First-principles data

When Cs4BiPO5 (Cm) is calculated with DFT (r2SCAN), the atomic volume is 26.0 Å³ per atom.